Computed values

Compound, Case, Theory, Remark, Isotropic part of the ¹¹⁵In hyperfine tensor [MHz], ¹¹⁵In hyperfine interaction along the principal axis of weakest coupling [MHz], Principal ¹¹⁵In hyperfine coupling constant of intermediate magnitude [MHz], ¹¹⁵In hyperfine coupling tensor principal component (largest in magnitude) [MHz]
amorphous InGaZnO4 cooled from the melt at 270 K/ps, "In atom (neighbours O at 2.02, 2.03, 2.08 and 2.12 Å; nearest metal Zn at 3.18 Å; 5.23 Å from the defect) at an O vacancy (charge +1; the missing O was bonded to 2 In and 1 Ga; nearest metals Ga at 1.8 Å, In at 2.0 Å, In at 2.5 Å, Ga at 3.5 Å and In at 3.5 Å)", r²SCAN, not checked against measurements; a learned potential made the glass; this method's Ga and In couplings were 30 to 70% too small in two measured radicals; the isotropic part lacks core polarization; this form is never the stable one in HSE06, 82.6, 79.4, 79.6, 88.9